Task: estimate the PET-OMat-S (machine-learned potential) result for MgCdS2 (R3m) (-1% biaxial strain in the (0001) plane) (remark: without LO-TO splitting).
Answer: highest zone-center phonon frequency 325 cm⁻¹